Simulation summary

## β-Si3N4 [P63/m], P on Si's site next to Ti on Si's site, charge +1, atom: N with 1 P at 1.62 Å, 1 Si at 1.75 Å and 1 Ti at 1.94 Å, 1.6 Å from the defect
r2SCAN results
net Bader charge on N in the ground state: -2.06 e
change in N Bader charge relative to the perfect crystal: 0.25 e

## AlN(10-10) (clean surface), surface N atom (bonded to 3 Al, and to N of the adsorbate; 0.1 Å below the adsorbate-free surface's top heavy atom) beside intact adsorbed N2O, adsorbed at an areal density of 1.08/nm²
r2SCAN on r2SCAN+rVV10 geometries results
net Bader charge of the nitrogen atom in the ground state: -1.56 e
Bader charge on N in the core-hole state, including the charge of the hole: -1.24 e